crystal & case & theory & remark & result \\
\hline
amorphous SiO2 with 4.1 OH per nm² & reaction Ru(acac)2(CO)2 → Ru(acac)2(CO)* + CO (Ru(acac)2(CO)2 = bis(acetylacetonato)dicarbonylruthenium) at a full inhibitor layer of bis(dimethylamino)dimethylsilane (bound by SiMe2(NMe2)2 + H* → SiC4H12N* + C2H7N; 2.1 per nm²), 1.45 nm² cell & r²SCAN+rVV10 & not checked against measurements; one patch of a glass that a learned potential made; the slab has a lower form & ΔE‡ relative to the separated reactants 1.60 eV; surface reaction barrier starting from the adsorbed state 2.40 eV; increase in TS energy caused by the inhibitor, relative to the uninhibited surface, each at its best site 0.79 eV; E(adsorbed products) − E(separated reactants) 1.35 eV; net reaction energy with reactants and products at infinite separation 1.32 eV \\
Ru (0001), bare & reaction Ru(tmm)(CO)3 → C7H5O3Ru* + H* (by C-H scission; Ru(tmm)(CO)3 = tricarbonyl(trimethylenemethane)ruthenium) at a full inhibitor layer of trimethylamine (bound by NMe3 → C3H8N* + ½ H2; 3.2 per nm²), less one molecule per cell,, slab cell with a surface area of 1.57 nm² & rev-vdW-DF2//r²SCAN+rVV10 & not checked against measurements; other bonds change too; the top may be a constrained point on the way into the layer & ΔE‡ relative to the separated reactants -0.22 eV; increase in TS energy caused by the inhibitor, relative to the uninhibited surface, each at its best site 2.82 eV \\
NH$_2$/NH-terminated amorphous Si$_3$N$_4$ (4.3 NH$_2$/nm², 4.3 NH/nm²) & reaction N-H* + Ru(EtCp)2 → N-Ru(EtCp)* + EtCpH (Ru(EtCp)2 = bis(ethylcyclopentadienyl)ruthenium) at a full inhibitor layer of HCOOH (bound by HCOOH + NH2* → CHO2* + NH3; 4.3 per nm²), slab cell with a surface area of 1.16 nm² & rev-vdW-DF2//r²SCAN+rVV10 & not checked against measurements; its edge-sharing tetrahedra may be unusually reactive; one patch of a glass that a learned potential made; the slab has a lower form & ΔE‡ relative to the separated reactants 1.84 eV; surface reaction barrier starting from the adsorbed state 2.82 eV; increase in TS energy caused by the inhibitor, relative to the uninhibited surface, each at its best site 0.22 eV; E(adsorbed products) − E(separated reactants) 0.89 eV; net reaction energy with reactants and products at infinite separation 2.17 eV \\
W (110), bare & reaction Mo(NMe2)4 → Mo(NMe2)3* + NMe2* (Mo(NMe2)4 = tetrakis(dimethylamido)molybdenum) at a full inhibitor layer of acetic acid (bound by AcOH → C2H3O2* + ½ H2; 7.4 per nm²), less one molecule per cell,, slab cell with a surface area of 1.48 nm² & rev-vdW-DF2//r²SCAN+rVV10 & not checked against measurements; from a constrained structure, not a true saddle; the inhibitors move aside, over an unknown barrier & ΔE‡ relative to the separated reactants 4.03 eV; surface reaction barrier starting from the adsorbed state 4.41 eV; increase in TS energy caused by the inhibitor, relative to the uninhibited surface, each at its best site 8.26 eV \\
amorphous Al$_2$O$_3$ film surface with an areal OH density of 7.2/nm² & reaction Mo(CO)6 → Mo(CO)5* + CO at a full inhibitor layer of ethanol (bound by EtOH + OH* → C2H5O* + H2O; 5.4 per nm²), less one molecule per cell,, slab cell with a surface area of 1.11 nm² & r²SCAN+rVV10 & not checked against measurements; an unconfirmed saddle; one patch of a glass that a learned potential made; the slab has a lower form & ΔE‡ relative to the separated reactants 2.49 eV; surface reaction barrier starting from the adsorbed state 3.24 eV \\